Compound	Space group	System	Theory	Result
NiZnTe	P4/nmm, #129	-	DFT (r2SCAN)	DOS within ~0.2 eV of E_F 0.201 states/eV per atom; Drude plasma energy ħω_p averaged over directions 1.891 eV; unscreened plasma energy in the basal plane 1.869 eV; Drude plasma energy ħω_p along the c axis 1.933 eV; ρ_0λ averaged over transport directions 52.63 10⁻¹⁶ Ω m²; product of resistivity and electron mean free path in the ab plane 54.48 10⁻¹⁶ Ω m²
layered LiMoO2	R-3m, #166	-	HSE12s	DOS within ~0.2 eV of E_F 0.189 states/eV per atom; ⟨v_F⟩ 8.152 10⁵ m/s
ZrRh2Li	P4/mmm, #123	-	DFT (r2SCAN)	DOS within ~0.2 eV of E_F 0.418 states/eV per atom; ⟨v_F⟩ 5.429 10⁵ m/s
LaAu2ZnGa	I-4m2	on the lattice of SrAu2ZnGa	vdW-DF-cx	DOS within ~0.2 eV of E_F 0.628 states/eV per atom